Calculated properties

crystal, symmetry, case, method, remark, result
θ-Al2O3, -, "N_O, on the O site with 3 Al neighbours at a mean 1.79 Å, net spin 0 μB at charge +1 and 1 μB at charge 0", DFT-r2SCAN, such energies were too low in their lab check, vertical emission energy if radiative (electron capture at charge +1) 1.16 eV; vertical photoionization energy (hole release from charge +1) 4.41 eV
reaction 2 Ru(Me-amd)2(CO)2(g) + 3 SiH4(g) → Ru2Si3(s) + 4 CH3NCCH2(g) + 2 C2H4(g) + 4 CO(g) + 4 H2(g) + 4 NH3(g), -, "Me-amd: N,N'-dimethylacetamidinate", RPBE//rev-vdW-DF2, "this method missed its lab check, putting depositions too far uphill", electronic reaction energy 3.74 eV; reaction free energy with each gas at 1 bar (200 °C) -5.93 eV; reaction free energy with each gas at 1 bar (300 °C) -7.79 eV; reaction free energy with each gas at 1 bar (400 °C) -9.66 eV
clean Ru(0001) surface, -, "band of the torsion of CH3 bonded to three Ru (one mode per cell) at the reacting site before the step Me* + H* → CH4 (earlier: CH4 dissociates at a bond to H), 1.0 nm² cell", rev-vdW-DF2, not checked against measurements, "infrared intensity (per cell, field normal to the surface) 0.0 km/mol"
V_O–F pair near the monoclinic HfO2(001)/amorphous SiO2 heterointerface, -, 0.2 Å into the monoclinic HfO2 from interface 1, HISS, one site in one model; shallow levels aren't counted; the defect moves or rebonds away from this site; includes a wider rearrangement of the stack; its depth differs with its charge, stable charge with the Fermi level at the VBM of monoclinic HfO2 1 e; stable charge with the Fermi level at the CBM of monoclinic HfO2 -1 e
amorphous ternary oxide containing indium and zinc in a mole ratio of 2 to 1, -, "In atom (bonded to 5 O at 2.04 to 2.29 Å), defect-free, quenched sample 8", DFT-r2SCAN, "such values missed their lab check, which had only other elements; a learned potential made the glass", quadrupole coupling C_Q of ¹¹⁵In -303 MHz; field-gradient asymmetry η 0.30
"hydroxylated wurtzite ZnO(10-10), with 3.0 terminal OH, 3.0 bridging OH and 3.0 H2O per nm²", -, "Zn atom (in C2H5Zn; bonded to C, and to 2 O of the surface) of the adsorbed product of the step O-H* + ZnEt2 → O-ZnEt* + C2H6, coverage 0.75 per nm²", r2SCAN on r2SCAN+rVV10 geometries, the product may have lower forms, "Bader charge of Zn (ground state) 0.99 e; Bader charge of Zn (with the core hole, counting its charge) 1.55 e; adsorbate's gain of Bader electrons with the core hole (which overstates the charge transfer) 0.25"
cubic ordered Ga0.75Al0.25P, P-43m, "W_Ga, an ordered alloy", DD-RSH-CAM, -, zero phonon line (hole capture at charge 0) 1.29 eV; relaxation energy (hole capture at charge 0) 0.11 eV; emission peak if radiative (hole capture at charge 0) 1.18 eV; emission width at 300 K (hole capture at charge 0) 0.18 eV
first transition state in the aqueous oxidation of the Si-Sb bond of SiF3-SbH2 (a cluster model of antimony-doped silicon) by peracetic acid, -, "3 further explicit waters, etchant at 1 mol/L, multistep oxidation; at this point: Si-O forms and H transfer", B3LYP-D4/C-PCM, -, Si-Sb distance (bond to the leaving group) 2.585 Å; magnitude of the imaginary frequency 290 cm-1; Si-O distance (forming bond) 2.086 Å; angle between the forming bond and the bond to the leaving group 89 degrees
N2H4* → NH2NH* + H* on Mo(110) already carrying 1.7 × 10¹⁴ C6H6/cm², -, 1.75 nm² cell, rev-vdW-DF2, not checked against measurements, reaction energy (each species adsorbed separately) -1.32 eV
polar orthorhombic (Pca21) ZrO2 with N on 3.12% of the anion sites and compensating vacancies on 1.56% of the O sites, -, "clamped to the polar phase's (111) plane at -2% biaxial strain, in its own lowest orientation, Zr32O61N2 cell", HSE06 on r2SCAN+rVV10 geometries, not checked against measurements, energy relative to the polar Pca21 film 0.0 meV per formula unit
tetragonal GeO2, -, "Ni_Ge, in the growth that favours it most, with chemical potentials relative to the elements of -1.5 eV for Ni and -3.25 eV for Ge", r2SCAN with HSE06 band edges, not checked against measurements, formation energy with Fermi level at valence band top (charge 0) 1.47 eV; formation energy with Fermi level at valence band top (charge -1) 3.37 eV; formation energy with Fermi level at valence band top (charge -2) 6.16 eV; formation energy with Fermi level in mid gap 1.47 eV
an extra Ru atom in amorphous Zn2SiO4, -, Fermi level at mid-gap, PBEsol on r2SCAN geometries, not checked against measurements; a learned potential made the glass, most stable charge state 2 e
gaseous In(SiH3), -, name: (silyl)indium, binary-encounter-Bethe (BEB) theory on G0W0 levels//ωB97X-D3(BJ), not checked against measurements, "electron-impact ionization rate coefficient (Maxwellian electrons, kT = 2 eV) 1.1e-15 m³/s; electron-impact ionization rate coefficient (Maxwellian electrons, kT = 3 eV) 5.6e-15 m³/s; electron-impact ionization rate coefficient (Maxwellian electrons, kT = 5 eV) 2.5e-14 m³/s; electron-impact ionization rate coefficient (Maxwellian electrons, kT = 10 eV) 9.7e-14 m³/s"
MoCl5* on Mo3Si(110) (Si-terminated) with 14.8 H per nm² pre-adsorbed, -, 1.35 nm² cell, optB88-vdW//rev-vdW-DF2, "the same calculation in rev-vdW-DF2 missed its lab check on clean surfaces; the layer rearranges into a higher form than its reference, and a lower one may exist", adsorption energy (negative if bound) -3.03 eV
FE ZrO2(001) (Pca2_1) between Ni-terminated NiSi2(001) plates with no voltage across them, -, "8 cation planes thick, fluorite-type NiSi2 strained to fit the film, abrupt single-domain model, polarization counted from cubic fluorite", r2SCAN+rVV10, this method missed its lab check; the electrode is strained by up to 5.8%; includes any change in the interface's bonding, change in the electron barrier on polarization switching (pointing away from the electrode minus toward it) -0.56 eV; effective screening length -0.041 Å
BP (F-43m) with C on 1.56% of the B sites (6.7×10²⁰ cm⁻³), -, "periodic array of neutral dopants, at the undoped r2SCAN lattice, no spin-orbit coupling", TASK on r2SCAN geometries, not checked against measurements, number of free electrons per dopant 1
Cl at the bcc W Σ5 (210)[001] symmetric tilt GB, -, "most stable site, one solute atom per 0.90 nm²", DFT-r2SCAN, -, shortest Cl-W distance from the solute 2.44 Å; Bader charge of the Cl solute -0.88 e; Voronoi volume of the Cl solute 16.3 Å³
trigonal Pd2Al3, P-3m1, "free-standing wire, 1.25 nm across and running along [0001],, 40 atoms per repeat, as Al24Pd16", PBEsol + non-self-consistent spin-orbit coupling on rescaled r2SCAN geometries, -, density of states at the Fermi level 0.369 states/(eV atom)
reaction [Cu(H2O)6]²⁺ + C7H6N2 ⇌ [Cu(C7H6N2)(H2O)5]²⁺ + H2O in aqueous solution, -, "ligand, in any protonation state: benzimidazole", r2SCAN-D4/SMD//B3LYP-D4 with no outer waters, the same calculation in ωB97M-V/SMD missed its lab check; the method's mean absolute error on like measurements is 10.1 log units, log10 of the binding constant at 25 °C 5.4
"the first transition state in the aqueous cleavage of the Si-Si bond of SiH(OH)-Si on an edge of a ten-atom cage cut from silicon and capped with H, as on a (100) face (a cluster model of silicon) by water (helped by H3PO4)", -, "3 further explicit waters, etchant at 1 mol/L, associative path; at this point: Si-O forms and 2 H transfers", ωB97M-V/SMD//B3LYP-D4, -, Si-Si Wiberg bond order (bond to the leaving group) 0.77; intrinsic atomic orbital charge on the central Si 0.89 e; intrinsic atomic orbital charge on the leaving Si -0.13 e; Si-O Wiberg bond order (forming bond) 0.38
the gas-phase dissociative ionization e⁻ + Nb(O)Et3 → Nb(O)Et2⁺ + C2H5 + 2 e⁻, -, -, B2GP-PLYP-D3(BJ)//ωB97X-D3(BJ), not checked against measurements, thermochemical threshold energy at 0 K 9.06 eV
t-PbZr0.5Ti0.5O3(001) (space group P4mm) between Co-terminated CoAl(001) electrodes in short circuit, -, "16 cation planes thick, ending in (Zr,Ti)O2 below and PbO above, ordered alloy, CsCl-type CoAl strained to fit the film, abrupt single-domain model, polarized away from the top interface", LDA on r2SCAN+rVV10 geometries, "not checked against measurements; sensitive to spin; a band edge is near the Fermi level in r2SCAN+rVV10, so carriers may spill into the film", out-of-plane electric field in the film (negative if it opposes the polarization) -4.0 MV/cm
"SiH2Cl2* → SiH2Cl* + Cl* on NiSi(111) (Ni/Si-terminated) with 1.9 nm⁻² of preadsorbed N,N'-dimethylacetamidinate", -, "1.54 nm² cell, Me-amd: N,N'-dimethylacetamidinate", RPBE//rev-vdW-DF2, an adsorbed state may be short-lived; the search may have missed a lower arrangement of the layer; getting through the layer probably has a higher barrier; an earlier saddle may be higher, activation barrier from the adsorbed reactant 0.47 eV
β-Si3N4, -, "Os_Si, charge +1, spin 1/2, about Cs symmetry, nucleus: N with 2 Si at 1.74 to 1.76 Å and 1 Os at 1.84 Å, 1.84 Å from the atom with the most spin", DFT-HSE06, -, principal ¹⁴N hyperfine value (smallest in size) -0.19 MHz; principal ¹⁴N hyperfine value (middle in size) -1.91 MHz; principal ¹⁴N hyperfine value (largest in size) -2.82 MHz; core-polarization part of the isotropic ¹⁴N hyperfine coupling 0.02 MHz